DFT results

A random atom in amorphous InGaZnO4 (cooled at 270 K/ps) (defect-free) was studied in HSE06 ΔSCF on r2SCAN geometries (remark: not checked against measurements; a learned potential made the glass), where its mean core-level binding-energy shift ΔEB of O 1s (8 sites bonded to 2 In and 1 Ga, zero at the O average of the defect-free film) equals -0.06 eV, its mean O 1s binding energy of the 3 sites bound to 2 In, 1 Ga and 1 Zn minus that of all O atoms in the defect-free film equals 0.22 eV, its mean core-level binding-energy shift ΔEB of O 1s (3 sites bonded to 2 In and 2 Zn, zero at the O average of the defect-free film) equals 0.28 eV, its mean core-level binding-energy shift ΔEB of O 1s (5 sites bonded to 3 In and 1 Zn, zero at the O average of the defect-free film) equals -0.09 eV, its mean core-level binding-energy shift ΔEB of O 1s (5 sites bonded to 1 In and 2 Ga, zero at the O average of the defect-free film) equals 0.45 eV and its mean O 1s binding energy of the 6 sites bound to 1 In, 1 Ga and 1 Zn minus that of all O atoms in the defect-free film equals -0.05 eV. An O atom (in C5H8O2; bonded to H and C; donating an H bond to O) of reacted acetylacetone (enol) (turned into C6H11O2 (with CH3 from the slab, on Si)) on low-cristobalite SiO2(101) with surface Si–CH3 species at an areal density of 4.9 nm⁻² (surface coverage 0.61 nm⁻²) was studied in HSE06 ΔSCF on r2SCAN+rVV10 geometries (remark: not checked against measurements; other products may be lower), where its core-level O 1s binding-energy shift (relative to O bonded to H and C in gaseous Hacac) equals -0.95 eV.